1. Cr2 Hf1 N5 Nb2 [R3m], molybdenum substituting for chromium (MoCr) (site 1 of 2), 1 out of 8: HSE06 maximum site-projected spin moment 2.532 μ_B
2. Au1 In3 Mg12 [P4/mmm], lead substituting for indium (PbIn) (site 1 of 2), 1 out of 6: r2SCAN lattice parameter a 4.423 Å, unit-cell edge length c 17.58 Å, mean dopant-site bond length (CN = 12) 3.172 Å, change in cell volume per atom 0.558 %
3. Al4 Co1 Cu5(010) surface [C2/m], 7.9 Å thick film: HSE06 net magnetic moment μ 0.2 μB/atom
4. Cl6 In2 K1 Y1 [R3], neutral indium vacancy defect (VIn) (site 2 of 2), 30-atom simulation cell: SOGGA11-X (remark: doubtful) computed width of the largest electronic gap close to E_F 2.780 eV
5. Al1 N7 Sc6(100) surface [C2/m], 9.8 Å thick film: HSEsol electron affinity χ 2.4 eV
6. Re8 Ta1 Ti1 W4 [Amm2]: OFR2 (remark: doubtful: it includes the strain energy of another functional's geometry) ΔH_f 0.0 eV atom⁻¹
7. Hf2TiGeO8 [P2], neutral Ti interstitial, 36-atom cell, from the pure elements: vdW-DF-C09 (remark: doubtful: it includes the strain energy of another functional's geometry) formation enthalpy 0.4 eV
8. Al2 B2 Ga1 In1 Sb6 [C2]: r2SCAN v_t (polycrystal) 2.637 km s⁻¹, elastic-constant Debye temperature T_D 293.6 K
9. Al1 Cu2 Hf1 [P6_3/mmc]: PBEsol DOS within ~0.2 eV of E_F 0.328 states/eV per atom, VRH shear modulus G 80.41 GPa, Young's modulus (Voigt–Reuss–Hill average) 203.9 GPa, second-order elastic constant C11 254.5 GPa, second-order elastic constant C12 100.3 GPa, second-order elastic constant C13 84.78 GPa
10. Au2 In1 Ti3 [P4/mmm], neutral titanium on the indium site (TiIn), 24-atom simulation cell: PBEsol+DMFT largest screened d-shell local moment in the paramagnetic phase 0.498 μ_B, largest equal-time local magnetic moment of any d shell 1.729 μ_B
11. Al3 Fe1 Rh2 [P4/mmm]: HSE06 computed energy gap 0.0 eV
12. Mn1 Nb1 Pd14 [P4/mmm], neutral palladium vacancy defect (VPd) (site 2 of 5), 32-atom simulation cell: r2SCAN DOS within ~0.4 eV of E_F 0.958 states/eV per atom, DOS spin polarization near E_F -7.55 %, net μ_spin per cell 10.22 μ_B, maximum site-projected spin moment 4.256 μ_B
13. N2 Ti1 W1 [P3m1], neutral titanium on the tungsten site (TiW) (site 1 of 2), 32-atom simulation cell: PBEsol DOS within ~0.4 eV of E_F 0.545 states/eV per atom
14. Ga3 Ti2(110) surface [P4/m], 17.6 Å thick film: r2SCAN+SOC DOS within ~0.2 eV of E_F 0.622 states/eV per atom
15. Ni1 Rh2 Ti1 [P4/mmm]: r2SCAN lattice parameter a 3.829 Å, unit-cell edge length c 3.584 Å
16. Mo1 Si3 Ti4 [Cmmm], neutral silicon vacancy defect (VSi) (next to 1 Mo, 3 Si and 8 Ti), 32-atom supercell, elemental reference states: PBEsol formation enthalpy 2.3 eV
17. copper molybdate-III(100) surface, 9.3 Å thick film: PBEsol (remark: not the ground state) net magnetic moment μ 0.2 μB/atom
18. RbAu2PSe4 [I222], (010) surface, 12.0 Å film: r2SCAN+D3(BJ)-ATM electron affinity χ 3.5 eV
19. CaLa2SnN [P2/m], P substituting for N, 1 in 6: r2SCAN+D3(BJ)-ATM ΔE_sub 1.4 eV
20. Sc5Ga2N7 [C2/m], neutral Ga vacancy, 42-atom cell, from the pure elements: HSE06 (remark: doubtful: it includes the strain energy of another functional's geometry) formation enthalpy 6.8 eV
21. Nb1 Pt2 Si2 Ta1 [Pmn2_1]: HSE06 computed energy gap 0.0 eV
22. C5 Ta4 Zr1 [I4/mmm], neutral tantalum vacancy defect (VTa) (site 1 of 2), 50-atom supercell, elemental reference states: r2SCAN+SOC formation enthalpy 4.2 eV
23. Ni2 P1 Pd1(001) surface [Cmcm], 9.7 Å thick film: r2SCAN+rVV10 surface energy σ 2.4 J/m^2
24. C4 S4 V7 Zr1 [P-3m1], middle dopant pair: LDA DOS within ~0.4 eV of E_F 0.698 states/eV per atom
25. Ge3 Mo5 [C2/c], rhenium substituting for molybdenum (ReMo) (6-fold site), 1 out of 20: BEEF-vdW DOS within ~0.4 eV of E_F 0.753 states/eV per atom
26. Cr2 Mn1 O8 Ta1, (010)-oriented film, slab thickness of about 10 Å, surface indexed in the ordered cell: PBEsol (remark: not the ground state) net magnetic moment μ 0.7 μB/atom
27. hcp cobalt [P6_3/mmc], substitutional calcium (CaCo), 1 out of 36: PBEsol ΔE_sub 2.8 eV
28. Co1 Ir1 Ti2 [R-3m], tantalum substituting for titanium (TaTi), 1 out of 16: PBEsol+DMFT largest screened d-shell local moment in the paramagnetic phase 0.856 μ_B, largest equal-time local magnetic moment of any d shell 1.601 μ_B
29. EuHg [Pm-3m], (110) surface, 8.1 Å film: r2SCAN computed energy gap 0.0 eV
30. Co3 Ni1 Rh2(11-20) surface [P3m1], 6.4 Å thick film: PBEsol net magnetic moment μ 1.1 μB/atom
31. InSbS [C2/m]: LDA (remark: without LO-TO splitting) maximum zone-center phonon frequency (no LO-TO splitting) 276 cm-1
32. CdInGaO4 [Cm], neutral Cd vacancy, 28-atom cell: LDA net μ_spin per cell 2 μ_B, maximum site-projected spin moment 0.268 μ_B